{"formula": "Ti8C2N3", "sg": "R-3m", "case": "(01-15) surface", "xc": "DFT (r2SCAN)", "E_vac − EF [eV]": 3.41}